According to r²SCAN+rVV10, P4/mbm V₃B₂(100) covered by Pnma platinum monogermanide (001) has a work of separation W_sep of 4.01 J/m2, a shortest interatomic distance across the interface of 2.01 angstrom and a contact potential difference of 1.16 eV.
At the r²SCAN+rVV10 level, Fm-3m Ni(100) on Fm-3m LiBr(100) (remark: this method failed a lab check: work of separation) shows a work of separation W_sep of 0.644 J/m2.
According to r²SCAN+rVV10, I4/mmm Rb2HgO2(001) on P63/mmc MoSe2(0001) has a work of separation W_sep of 0.276 J/m2, a shortest interatomic distance across the interface of 3.58 angstrom and a potential step due to the interface dipole of -1.65 eV.
At the r²SCAN+rVV10 level, C2/m NbSb2(001) on Pm-3m ScPt(110) shows a work of separation W_sep of 2.41 J/m2, a shortest interatomic distance across the interface of 2.61 angstrom and a contact potential difference of 0.0860 eV.